According to r2SCAN, trigonal CaRe₂PAs (P3m1) (at p = 4 GPa) has a DOS near E_F (about ±0.2 eV) of 0.442 states/eV per atom.